DFT results

Q: What does AM05 give for the Ba-Sr-Mg compound Ba<sub>2</sub>Sr<sub>6</sub>Mg (Immm, orthorhombic)?
A: The density of electronic states g(E) within roughly 0.4 eV on either side of the Fermi level is 1.074 states/eV per atom.

Task: estimate the HSE06 hybrid DFT result for molybdenum diarsenide (P2<sub>1</sub>, monoclinic).
Answer: density of electronic states g(E) within roughly 0.4 eV on either side of the Fermi level 0.148 states/eV per atom

Task: estimate the r2SCAN meta-GGA result for a bismuth-for-copper substitution in L1₁-ordered PtCu (substitution level 1/16).
Answer: density of electronic states g(E) within roughly 0.4 eV on either side of the Fermi level 0.469 states/eV per atom

Q: What does GGA-PBEsol give for a phosphorus-for-nitrogen substitution in molybdenum aluminum nitride Mo<sub>2</sub>AlN (P6<sub>3</sub>/mmc, hexagonal) (doped with 12.5% phosphorus)?
A: The density of electronic states g(E) within roughly 0.4 eV on either side of the Fermi level is 0.785 states/eV per atom.

Q: What does r2SCAN-L give for neutral interstitial hydrogen in strontium aluminum tin oxide Sr<sub>3</sub>Al<sub>2</sub>SnO<sub>9</sub> (P-3m1, trigonal) (45-atom host supercell)?
A: The density of electronic states g(E) within roughly 0.4 eV on either side of the Fermi level is 0.521 states/eV per atom.

Task: estimate the r2SCAN meta-GGA result for an yttrium-for-gold substitution in tetra-auricupride (AuCu) (substitution level 1/16).
Answer: density of electronic states g(E) within roughly 0.4 eV on either side of the Fermi level 0.297 states/eV per atom

Task: estimate the GGA-PBEsol result for a neutral Ta vacancy (site 1 of 3) in Ta3MoC2 (P3m1) (24-atom cell).
Answer: density of electronic states g(E) within roughly 0.4 eV on either side of the Fermi level 0.421 states/eV per atom

Q: What does WC give for Cu3Se2Cl2 (I213)?
A: The density of electronic states g(E) within roughly 0.4 eV on either side of the Fermi level is 0.874 states/eV per atom.

Task: estimate the HISS result for a neutral vacant gold site in Pd-Au-In compound Pd<sub>2</sub>AuIn (P4/mmm, tetragonal) (32-atom host supercell).
Answer: density of electronic states g(E) within roughly 0.4 eV on either side of the Fermi level 0.186 states/eV per atom

Q: What does TM give for a neutral molybdenum-on-tungsten antisite in ordered W<sub>0.5</sub>Mo<sub>0.5</sub>Rh (I4/mmm, tetragonal) (32-atom host supercell)?
A: The density of electronic states g(E) within roughly 0.4 eV on either side of the Fermi level is 0.605 states/eV per atom.

Task: estimate the vdW-DF-C09 result for the Y-Pd-Ga compound YPd<sub>8</sub>Ga<sub>4</sub> (C2/m, monoclinic).
Answer: density of electronic states g(E) within roughly 0.4 eV on either side of the Fermi level 0.410 states/eV per atom

Task: estimate the r2SCAN meta-GGA result for the lanthanum palladium platinum germanide La<sub>6</sub>Pd<sub>3</sub>PtGe<sub>4</sub> (C2, monoclinic).
Answer: density of electronic states g(E) within roughly 0.4 eV on either side of the Fermi level 0.723 states/eV per atom and excess enthalpy over a mechanical mixture of Immm La<sub>3</sub>Pd<sub>2</sub>Ge<sub>2</sub> and Immm La<sub>3</sub>Pt<sub>2</sub>Ge<sub>2</sub> 0.892 meV per atom